Simulation summary

When a gain peak (mostly the less bonded S-H stretch of hydrogen-bonded SH2 bonded to Zn; the higher in wavenumber of 2 such) in the infrared difference spectrum (after less before, reacting groups only, field normal to the surface, 20 cm-1 line width) of the step S-H* + SiMe3(NMe2) → S-SiMe3* + HNMe2 on cubic (zinc-blende) ZnS(110) with H$_2$S adsorbed two-thirds molecularly and one-third dissociatively as SH and H, at one molecule per surface Zn site (1.2 nm² cell) is calculated with r2SCAN+rVV10 (remark: the product may have lower forms), the harmonic wavenumber is 2500 cm-1.

We ran r2SCAN+rVV10//rev-vdW-DF2 on SiBr$_2$Cl$_2$* → SiBrCl$_2$* + Br* on the Mo/Si-terminated (110) surface of tetragonal MoSi$_2$ (remark: the same calculation in rev-vdW-DF2 missed its lab check; the saddle has no imaginary mode on a rigid slab; the barrier may be too low, as DFT didn't follow the whole path) and found that its activation barrier from the adsorbed reactant is 0.25 eV and its energy of the transition state relative to the gas-phase reactant is -1.85 eV.

When the F-H pair (F$_{\mathrm{O}}$–H$_{\mathrm{i}}$) in HfZrO$_4$ (space group Pc) (on the O site with 1 Hf + 2 Zr neighbours at a mean 2.11 Å, net spin 1 μB at charge -1 and 0 μB at charge -2) is calculated with DD-r2SCAN (remark: one charge is never the lowest (negative U); one vibration describes it poorly; from an extrapolated curve; such values missed their lab check), the Huang Rhys factor (charge -2, from the geometry of charge -1) is 75.

When a parallel MgCl$_2$/PtS$_2$ bilayer (MgCl$_2$ on top) in AbC CaB stacking (sites lettered from the bottom, anions in capitals, strained to a common lattice) is calculated with HSE06-D3(BJ) on r2SCAN+rVV10 geometries (remark: not checked against measurements), the electrostatic potential step (vacuum above minus below) is 50.7 mV.

When the Ga-P pair (Ga$_{\mathrm{Si}}$–P$_{\mathrm{C}}$) in 4H-SiC (4H polytype, charge 0, Cs symmetry, local vibrational mode: the only one, in a phonon gap) is calculated with PBEsol at r2SCAN's lattice (remark: its lab check passed, but had no case like this), the harmonic wavenumber is 627 cm-1.

We ran ωB97M-V//r2SCAN+rVV10 on the reaction Zn(CH3)2(g) → ZnCH3* + CH3* (dissociative adsorption; ZnCH3 goes to the P atom and CH3 to the In atom) at two bonded surface atoms (bare In and bare P) on clean InP(111)A-2×2 (1.80 nm² cell) (remark: r2SCAN+rVV10 missed its lab check on barriers) and found that its activation barrier (from the adsorbed state) is 0.11 eV, its transition-state energy (relative to the separated reactants) is -0.45 eV, its reverse barrier is 1.27 eV and its overall barrier (largest rise from any state to a later one) is 0.11 eV.

We ran RPBE on r2SCAN geometries on dissolved Ag in TiSi (space group Pnma) (rich limits set by the pure elements or spontaneous vacancies, ignoring other compounds) (remark: not checked against measurements) and found that its equilibrium activation energy of diffusion as an interstitial, from its most stable site (Ti-rich) is 5.68 eV and its equilibrium activation energy of diffusion as an interstitial, from its most stable site (Si-rich) is 4.83 eV.

We ran DFT-PBEsol on Zr diffusion in bulk hcp Ru (remark: the same calculation in r2SCAN missed its lab check) and found that its migration barrier of the pair of substitutional Zr and a vacancy on Ru sites is 2.42 eV.

When the gas-phase ligand exchange Rh(C2H4)2(acac) + AlCl3 → Rh(C2H4)2Cl + Al(acac)Cl2 (acac: acetylacetonate) is calculated with transition-state theory with Eckart tunneling on PW6B95-D3(BJ)//ωB97X-D3(BJ) (remark: not checked against measurements; overstated, as the saddle lies below the reactants; another path may be far faster), the log10 of the rate constant in cm³ molecule⁻¹ s⁻¹ (100 °C, high-pressure limit) is -10.7, the log10 of the rate constant in cm³ molecule⁻¹ s⁻¹ (200 °C, high-pressure limit) is -11.6, the log10 of the rate constant in cm³ molecule⁻¹ s⁻¹ (300 °C, high-pressure limit) is -12.2 and the log10 of the rate constant in cm³ molecule⁻¹ s⁻¹ (400 °C, high-pressure limit) is -12.7.

We ran PBEsol on HSE06 geometries on the B-vacancy pair (B$_{\mathrm{Si}}$–V$_{\mathrm{O}}$) in hafnon (HfSiO$_4$) (charge 0, spin 1/2, about Cs symmetry, nucleus: B with 3 O at 1.39 Å, part of the defect, 4.13 Å from the atom with the most spin) and found that its isotropic ¹¹B hyperfine coupling a is -0.29 MHz, its axial ¹¹B hyperfine coupling b (A∥ = a + 2b) is 1.53 MHz, its quadrupole coupling eQVzz/h of ¹¹B is 3.02 MHz and its net spin on the atom (in its Voronoi cell) is 0.076 electrons.

We ran DFT-HSE06 on the O-vacancy pair (O$_{\mathrm{N}}$–V$_{\mathrm{B}}$) in BN (space group F$\bar{4}$3m) (charge +1, spin 3/2, about C3v symmetry, nucleus: B with 4 N at 1.53 to 1.57 Å, 1.53 Å from the atom with the most spin, mean of 3 alike) (remark: a state with opposed spins is lower; not HSE06's ground state; in a test radical the isotropic part was over 25% off the all-electron value) and found that its principal ¹¹B hyperfine value (smallest in size) is -5.34 MHz, its principal ¹¹B hyperfine value (middle in size) is -8.20 MHz, its principal ¹¹B hyperfine value (largest in size) is -9.14 MHz and its core-polarization part of the isotropic ¹¹B hyperfine coupling is 0.60 MHz.

When the F-Hf pair (F$_{\mathrm{O}}$–Hf$_{\mathrm{Al}}$) in theta-Al$_2$O$_3$ (charge -1, spin 1/2, on the O site with 3 Al at a mean 1.83 Å and the Al site with 6 O at a mean 1.93 Å, about C1 symmetry, nucleus: Hf with 5 O at 2.07 to 2.38 Å and 1 F at 2.20 Å, part of the defect and with the most spin) is calculated with r2SCAN on HSE06 geometries (remark: hardly checked against measurements for such a metal; the orbital term is left out, and may be large; the isotropic part lacks core polarization), the isotropic ¹⁷⁷Hf hyperfine coupling a is 48.9 MHz and the axial ¹⁷⁷Hf hyperfine coupling b (A∥ = a + 2b) is -13.3 MHz.

When dissolved Cd in OsAl (space group Pm-3m) (rich limits set by the pure elements or spontaneous vacancies, ignoring other compounds) is calculated with DFT-r2SCAN (remark: this method missed its lab check; this route is in doubt), the equilibrium activation energy of diffusion by Os vacancies, from its most stable site (Os-rich) is 4.25 eV, the equilibrium activation energy of diffusion by Al vacancies, from its most stable site (Os-rich) is 7.18 eV, the equilibrium activation energy of diffusion by Os vacancies, from its most stable site (Al-rich) is 3.36 eV and the equilibrium activation energy of diffusion by Al vacancies, from its most stable site (Al-rich) is 9.83 eV.

When the breakup of surface-bound Mo(CH$_2$CHCH$_2$)$_4$ into adsorbed Mo(CH$_2$CHCH$_2$)$_3$ and CH$_2$CHCH$_2$ fragments on the (110) face of molybdenum already carrying 9.1 NH per square nanometer (1.75 nm² cell) is calculated with harmonic transition-state theory on RPBE//rev-vdW-DF2 (remark: the layer rearranges into a higher form than its reference, and a lower one may exist; the layer has a lower arrangement that the search missed; may be too fast, as any rise to the separated fragments isn't counted; the reactant is unbound in this method, so this means little), the log10 of the forward rate constant in s⁻¹ (200 °C) is 5.6, the log10 of the forward rate constant in s⁻¹ (300 °C) is 7.0 and the log10 of the forward rate constant in s⁻¹ (400 °C) is 8.0.

We ran rev-vdW-DF2 on r2SCAN+rVV10 geometries on one CO2 molecule in amorphous TiSi2O6 (remark: not checked against measurements; a learned potential made the glass; for the intact gas, which may also react with the glass; in some cells counted from a lower form of the glass) and found that its barrier to permeation (highest point of the easiest path through the glass, relative to the free gas, median over 5 cells) is 1.10 eV and its barrier to diffusion (highest point of the easiest path through the glass, relative to the lowest site, median over 5 cells) is 1.52 eV.

When a neutral Ga atom on Si's site in clean strained Si(001)-(2×1), ε$_∥$ = −3.0% (2.22 nm² cell) is calculated with r2SCAN+rVV10 (remark: this method missed its lab check; may include the trapping of the dopant's carrier), the segregation energy from the ninth atomic layer to the sixth atomic layer (negative if favourable) is -0.03 eV.

When a Co dopant on a La site (Co$_{\mathrm{La}}$) in hexagonal La$_2$O$_3$ (net spin 5 μB at charge +1 and 4 μB at charge 0) is calculated with DFT-r2SCAN (remark: such values missed their lab check), the emission width at 0 K (electron capture at charge +1) is 0.46 eV.

When the band of the symmetric N-C stretch of CH3 bonded to N (one mode per cell) at the reacting site after the step SiMe3(NMe2) → SiMe3* + NMe2* on uncovered (110) face of copper (1.1 nm² cell) is calculated with rev-vdW-DF2 (remark: the product may have lower forms), the mean length of the stretching bonds is 1.467 Å.

When the B-Ga pair (B$_{\mathrm{Mg}}$–Ga$_{\mathrm{Mg}}$) in B1 MgO (charge 0, Cs symmetry, local vibrational mode: the 3rd highest of 3, mainly a stretch of Ga-B) is calculated with DFT-r2SCAN (remark: may lie within the host's longitudinal optical band), the share of the mode's kinetic energy (on an O 1.38 Å from the defect's B, the higher in share of 2 such) is 0.22, the share of the mode's kinetic energy (on an O 1.38 Å from the defect's B, the lower in share of 2 such) is 0.22, the share of the mode's kinetic energy (on the defect's B) is 0.19, the share of the mode's kinetic energy (on a Ga 1.91 Å from the defect's B) is 0.11 and the share of the mode's kinetic energy (on a nearby O) is 0.06.

We ran optB88-vdW//rev-vdW-DF2 on Ti(CH$_3$)Cl$_3$(ads) → Ti(CH$_2$)Cl$_3$(ads) + H(ads) on Al-terminated Al$_3$Ti(110), C$_2$H$_5$-precovered at 5.7 nm⁻² (1.4 nm² cell) (remark: the same calculation in rev-vdW-DF2 missed its lab check on clean surfaces' barriers; an adsorbed state may be short-lived; the layer rearranges into a higher form than its reference, and a lower one may exist; a lower path may have been missed) and found that its activation barrier from the adsorbed reactant is 2.16 eV.

We ran r2SCAN ΔSCF on r2SCAN+rVV10 geometries on a Si atom (in C4H13N2Si; bonded to H and 2 N, and to Si of the surface) of the adsorbed product of the step Si-H* + SiH(NMe2)3 → Si-SiH(NMe2)2* + HNMe2 on hydrogen-passivated Si$_{0.5}$Ge$_{0.5}$(100)-2×1 surface (one H on each dimer atom) (coverage 0.82 per nm²) (remark: its lab check passed, but had no case like this; one random arrangement of the alloy; the product may have lower forms) and found that its core-level Si 2p3/2 binding energy (from the vacuum level of the adsorbate-free surface, calibrated to one measured line) is 104.94 eV, its core-level Si 2p3/2 binding-energy shift (relative to the substrate's own line) is 0.99 eV, its initial-state part of the Si 2p3/2 shift (relative to the substrate's own line) is -0.18 eV and its final-state (screening) part of the Si 2p3/2 shift (relative to the substrate's own line) is 1.17 eV.

When a surface Zr atom (bonded to H and 6 O; 1.3 Å below the adsorbate-free surface's top heavy atom) beside the adsorbed product of the step O-Zr(C5H5)(NMe2)2* → O-ZrH(C5H5)(NMe2)* + MeN=CH2 (earlier: ZrCp(NMe2)3 binds at O-H and loses NMe2 as HNMe2) on hydroxylated m-ZrO$_2$($\bar{1}$11) slab with 4.5 bridge-bonded OH per nm² of surface (coverage 0.75 per nm²) is calculated with r2SCAN ΔSCF on r2SCAN+rVV10 geometries (remark: its lab check passed, but had no case like this; the product may have lower forms; less sure for a transition metal in a compound), the core-level Zr 3d5/2 binding-energy shift (relative to the substrate's own line) is 0.03 eV, the initial-state part of the Zr 3d5/2 shift (relative to the substrate's own line) is 0.03 eV and the final-state (screening) part of the Zr 3d5/2 shift (relative to the substrate's own line) is 0.00 eV.

When the Mo-O pair (Mo$_{\mathrm{In}}$–O$_{\mathrm{i}}$) in bixbyite In$_2$O$_3$ (charge 0, spin 1/2, on the In site with 6 O at a mean 2.19 Å, about C1 symmetry, nucleus: In with 6 O at 2.12 to 2.22 Å, 3.32 Å from the atom with the most spin) is calculated with DFT-HSE06 (remark: the isotropic part lacks core polarization), the principal ¹¹⁵In hyperfine value (smallest in size) is 115 MHz, the principal ¹¹⁵In hyperfine value (middle in size) is 115 MHz and the principal ¹¹⁵In hyperfine value (largest in size) is 120 MHz.

We ran BEEF-vdW on rescaled rev-vdW-DF2 geometries on Ir at one N site 2.1 Å deep in the TiN(100) slab (Ir relaxes off the site) (remark: the same calculation in rev-vdW-DF2 missed its lab check on pure metals) and found that its substitution energy (Ir taken from solid Ir, N returned to gaseous NH3 minus 3/2 H2) is 6.13 eV and its segregation energy (from the like site 4.3 Å deep, negative if this site is favored) is -0.62 eV.

When lithium and titanium co-doped AlN, rocksalt phase, at 8.33% and 16.7% of the cation sites, respectively (stress-free, one quasi-random Al36Ti8Li4N48 cell) is calculated with HSE06 on r2SCAN+rVV10 geometries (remark: not checked against measurements), the highest filled level relative to the wurtzite phase's (aligned at the anions) is -0.45 eV and the lowest empty level relative to the wurtzite phase's (aligned at the anions) is -0.57 eV.

We ran RPBE//rev-vdW-DF2 on CCHCHCHCCC on the mixed aluminum/ruthenium-terminated RuAl (110) surface (remark: the same calculation in rev-vdW-DF2 missed its lab check) and found that its formation energy (against CH4(g) and H2(g)) is 10.12 eV.

When sodium and indium co-doped ZnO, rocksalt phase, at 4.17% and 4.17% of the cation sites, respectively (stress-free, one quasi-random Zn44Na2In2O48 cell) is calculated with HSE06 on r2SCAN+rVV10 geometries (remark: this method missed its lab check), the theoretical band gap (counting any defect levels) is 2.7 eV.

When the decomposition of adsorbed SiHI$_3$ to adsorbed SiHI$_2$ and adsorbed I on silicon-terminated HfSi(210) (indexed with b < c < a) is calculated with harmonic transition-state theory on r2SCAN+rVV10//rev-vdW-DF2 (remark: the same calculation in rev-vdW-DF2 missed its lab check on barriers; an adsorbate has partly split; it probably has a faster way to split; further bonds break past the saddle), the log10 of the forward rate constant in s⁻¹ (200 °C) is 11.8, the log10 of the forward rate constant in s⁻¹ (300 °C) is 11.9, the log10 of the forward rate constant in s⁻¹ (400 °C) is 12.0 and the log10 of the backward rate constant in s⁻¹ (300 °C, per site at unit coverages) is 3.9.

When a shorted capacitor of polar (Pca21) Hf0.5Zr0.5O2 (001) between Ti-ended TiN(111) electrodes (8 cation planes thick, ordered alloy, rock-salt TiN strained to fit the film, abrupt single-domain model, polarization counted from cubic fluorite, with Mo in place of the metal of the electrode's first plane at its top interface, polarized toward the top interface) is calculated with r2SCAN+rVV10 (remark: not checked against measurements), the out-of-plane zero-field polarization of the structure in the film's middle (counted from cubic fluorite) is 62.5 μC/cm², the electric displacement field in the film's middle is 65.1 μC/cm², the out-of-plane strain in the film's middle (relative to the bulk at the same in-plane lattice) is -0.3 % and the mean out-of-plane polar cation-anion offset in the bulk is 0.29 Å.

When the acid ionization [Fe(C$_2$O$_4$)(H$_2$O)$_4$](aq) ⇌ H⁺(aq) + [Fe(C$_2$O$_4$)(OH)(H$_2$O)$_3$]⁻(aq) (ligand, in any protonation state: oxalate) is calculated with ωB97M-V/C-PCM//B3LYP-D4 with no outer waters and a literature proton hydration energy (remark: the same calculation in ωB97M-V/SMD missed its lab check), the pKa at 25 °C is 10.1.

We ran DFT-r2SCAN on InSb (space group F$\bar{4}$3m) (in shear on (111) along [1-10], other stresses relaxed) and found that its volume change (at 1.4% shear strain) is 0.0 %, its volume change (at 3.5% shear strain) is 0.0 %, its volume change (at 7% shear strain) is -0.1 %, its volume change (at 10.5% shear strain) is -0.2 %, its volume change (at 14% shear strain) is -0.5 % and its volume change (at 17.5% shear strain) is -0.8 %.

We ran r2SCAN with semicore states on an O atom (bonded to 2 Ga and 1 Zn at 1.84 to 1.92 Å) in amorphous Ga-Zn-O with Ga:Zn = 1:1 (defect-free, quenched sample 8) (remark: such values missed their lab check; a learned potential made the glass) and found that its quadrupole coupling C_Q of ¹⁷O is 5.76 MHz.